Formula, Symmetry, Case, Functional, Result
Ag3Au3Sn2, Pmm2, "SL with (m, n) = (1, 1)", r2SCAN meta-GGA, density 12.49 g cm⁻³; average nearest-neighbor distance 2.872 Å; lattice parameter along the a axis 3.234 Å; unit cell dimension b 9.359 Å; unit cell dimension c 5.059 Å; mean nearest-neighbour (NN) distance of silver for a coordination number of 12 3.008 Å
Po3As2, R-3m, -, r²SCAN+D3(BJ), density 8.691 g cm⁻³; average nearest-neighbor distance 2.954 Å; lattice parameter along the a axis 4.190 Å; unit cell dimension c 29.28 Å; mean nearest-neighbour (NN) distance of arsenic for a coordination number of 6 2.993 Å
Cs2LaReN4, I-4, -, HSE06 hybrid DFT, density 5.729 g cm⁻³; average nearest-neighbor distance 2.240 Å; lattice parameter along the a axis 6.474 Å; unit cell dimension c 8.947 Å; mean nearest-neighbour (NN) distance of cesium for a coordination number of 4 3.243 Å
SrCaAu2Zn2, Pmc2_1, "SL with (m, n) = (1, 1)", r2SCAN meta-GGA, density 8.065 g cm⁻³; average nearest-neighbor distance 2.818 Å; lattice parameter along the a axis 4.591 Å; unit cell dimension b 7.821 Å; unit cell dimension c 7.482 Å; mean nearest-neighbour (NN) distance of strontium for a coordination number of 16 3.453 Å
Zn2SiGeP2Sb2, P1, "SL with (m, n) = (2, 2)", HSE06 hybrid DFT, density 4.758 g cm⁻³; average nearest-neighbor distance 2.393 Å; lattice parameter along the a axis 5.777 Å; unit cell dimension b 5.777 Å; unit cell dimension c 11.23 Å; mean nearest-neighbour (NN) distance of silicon for a coordination number of 4 2.426 Å
La2CoNi, P-3m1, "SL with (m, n) = (3, 3)", DFT (PBEsol), density 7.600 g cm⁻³; average nearest-neighbor distance 2.630 Å; lattice parameter along the a axis 4.552 Å; unit cell dimension c 14.44 Å; mean nearest-neighbour (NN) distance of cobalt for a coordination number of 2 2.383 Å; mean nearest-neighbour (NN) distance of nickel for a coordination number of 2 2.431 Å
TiNbC, P-3m1, "SL with (m, n) = (2, 2)", r2SCAN meta-GGA, density 6.188 g cm⁻³; average nearest-neighbor distance 2.150 Å; lattice parameter along the a axis 3.094 Å; unit cell dimension c 9.891 Å; mean nearest-neighbour (NN) distance of titanium for a coordination number of 3 2.133 Å; mean nearest-neighbour (NN) distance of niobium for a coordination number of 3 2.186 Å
Y6Ru4ZnCd, P4/mmm, "SL with (m, n) = (1, 1)", r2SCAN meta-GGA, density 7.282 g cm⁻³; average nearest-neighbor distance 2.966 Å; lattice parameter along the a axis 3.432 Å; unit cell dimension c 21.60 Å